Calculated properties

[HSE] β-Si3N4 in P63/m, P on N's site, on the N site with 3 Si neighbours at a mean 1.74 Å, net spin 1 μB at charge -1 and 0 μB at charge -2, in a metastable form at charge -2 (remark: one charge is never the lowest (negative U); such barriers missed their lab check, and real ones can be far lower): ΔEb for electron capture, q = -1 (classical, from potential energy curves along the configuration coordinate) = 0.17 eV, Marcus barrier height for electron trapping at the defect with charge -1 = 0.15 eV, non-radiative hole-capture barrier by Marcus theory, starting from charge state -2 = 1.80 eV